Calculated properties

## Sc₂InN₃ in P-3m1, #164, O replacing N (site 4 of 4), doped with 16.7% oxygen
PBE results
theoretical widest gap near the Fermi level: 0.688 eV
theoretical gap between filled and empty levels: 0.000 eV

## In2GaAl3N6 in P3m1, neutral In-on-Al antisite (site 2 of 3), 36-atom cell
r2SCAN results
theoretical widest gap near the Fermi level: 1.187 eV
theoretical gap between filled and empty levels: 1.187 eV